DFT results

According to r2SCAN meta-GGA, Ca2Y3N4 in R-3m has a ΔHf of -1.60 eV per atom. At the r2SCANh level, CsRb2Hf3Ge3TaO16 in Cm, No. 8 shows a ΔHf of -2.75 eV per atom. At the r2SCAN meta-GGA level, Nb3Ge in P42/n shows a ΔHf of -0.38 eV per atom. According to r2SCAN+U, Cu2NiSiO4 in P2/m has a ΔHf of -1.64 eV per atom. At the HSE06 hybrid DFT level, TiSn2SiO6 in R3m shows a ΔHf of -2.04 eV per atom. According to r2SCAN+rVV10, CsTiO(NO3)3 in P21, No. 4 has a ΔHf of -1.17 eV per atom. According to r2SCAN meta-GGA, ScZrN in P-6m2, No. 187 has a ΔHf of -1.38 eV per atom. At the r2SCAN+rVV10 level, SbNOF6 in P-1, No. 2 shows a ΔHf of -1.93 eV per atom. According to r2SCAN+rVV10, ordered Rb0.75Li0.25Br in C2/m, No. 12 has a ΔHf of -1.91 eV per atom. According to r2SCAN meta-GGA, silver tetraiodozincate in I-4, No. 82 has a ΔHf of -0.48 eV per atom. According to r2SCAN+U, CmVO4 in P21/c, No. 14 has a ΔHf of -3.06 eV per atom. At the HSE06 hybrid DFT level, ordered Cd0.5Zn0.5O in Pmc21, No. 26 shows a ΔHf of -1.27 eV per atom. According to r2SCAN+U, nickel dichromate in P21/c, No. 14 has a ΔHf of -1.55 eV per atom. At the HSE06 hybrid DFT level, 4H-indium antimonide shows a ΔHf of -0.22 eV per atom. Experimentally, InSb (zincblende, F-43m) has a formation enthalpy of -29.3 kJ/mol (298 K). According to r2SCAN meta-GGA, PdCu2Te in I4/mmm, No. 139 has a ΔHf of -0.07 eV per atom. At the r2SCAN meta-GGA level, ThCuSi in P63/mmc, No. 194 shows a ΔHf of -0.68 eV per atom.